Calculated properties

When YMgFe2O6 in #1 is calculated with r2SCAN+U, the ΔHf is -2.40 eV per atom.
We ran r2SCAN meta-GGA on Ca5MgZn6 in #71 and found that its ΔHf is -0.20 eV per atom.
We ran r2SCAN+U on NiAlTeO6 in #102 and found that its ΔHf is -1.74 eV per atom.
When BaAu3In4 in P4/mmm is calculated with r2SCAN meta-GGA, the ΔHf is -0.54 eV per atom.
When WMo2Fe in #35 is calculated with r2SCAN meta-GGA, the ΔHf is 0.10 eV per atom.
When Ti4MnIn3 in #123 is calculated with r2SCAN meta-GGA, the ΔHf is -0.21 eV per atom.
We ran r2SCAN+U on Mn15CrO32 in #12 and found that its ΔHf is -1.77 eV per atom.
We ran r2SCAN+rVV10 on CaYTe2 in R-3m and found that its ΔHf is -1.72 eV per atom.
When YZrS in P4/nmm is calculated with r2SCAN meta-GGA, the ΔHf is -1.46 eV per atom.
When NaPdIO6 in #163 is calculated with r2SCAN meta-GGA, the ΔHf is -0.70 eV per atom.
When RbPt2F11 in #72 is calculated with r2SCAN meta-GGA, the ΔHf is -1.66 eV per atom.
When Cu3Fe4(PO4)6 in P-1 is calculated with r2SCAN+U, the ΔHf is -2.05 eV per atom.
We ran r2SCAN meta-GGA on MnAu5 in P-62m and found that its ΔHf is -0.14 eV per atom.
We ran r2SCAN+rVV10 on C8H8O3S in #14 and found that its ΔHf is -0.28 eV per atom.
We ran r2SCAN meta-GGA on Ti5Ni2Ge in #140 and found that its ΔHf is -0.39 eV per atom.
We ran r2SCAN meta-GGA on CsAlGeO4 in #44 and found that its ΔHf is -2.46 eV per atom.
When RbPbGaSe3 in #63 is calculated with r2SCAN+rVV10, the ΔHf is -0.91 eV per atom.
We ran r2SCAN meta-GGA on Y7Au2S2 in #44 and found that its ΔHf is -1.12 eV per atom.
When K3SiPo3 in #12 is calculated with r2SCAN+rVV10, the ΔHf is -0.78 eV per atom.
We ran r2SCAN meta-GGA on HfZrIr in #62 and found that its ΔHf is -0.81 eV per atom.
When LiPd3Ga in #63 is calculated with r2SCAN meta-GGA, the ΔHf is -0.61 eV per atom.
When Ba3CuSb2O9 in #36 is calculated with r2SCAN meta-GGA, the ΔHf is -2.18 eV per atom.
When Na3PaV2Te6 in C2/m is calculated with r2SCAN+rVV10, the ΔHf is -0.97 eV per atom.
We ran r2SCAN meta-GGA on La2Cu3InGa4 in P-4m2 and found that its ΔHf is -0.52 eV per atom.
When Ca2Ni3Al9 in #15 is calculated with r2SCAN meta-GGA, the ΔHf is -0.50 eV per atom.
We ran r2SCAN+U+rVV10 on TlYCrBr6 in #5 and found that its ΔHf is -1.46 eV per atom.
We ran r2SCAN meta-GGA on Ca2Cu4AgGe3 in P-4m2 and found that its ΔHf is -0.32 eV per atom.
When C24H20BCs in #121 is calculated with r2SCAN+rVV10, the ΔHf is -0.04 eV per atom.
When 1T-VS2 in #164 is calculated with r2SCAN+rVV10, the ΔHf is -1.04 eV per atom.
We ran r2SCAN meta-GGA on LaZnGa3 in #119 and found that its ΔHf is -0.59 eV per atom.
We ran r2SCAN+U on MnSb2O6 in C2/m and found that its ΔHf is -1.73 eV per atom.
We ran r2SCAN meta-GGA on RbNaPuF6 in P-31c and found that its ΔHf is -3.49 eV per atom.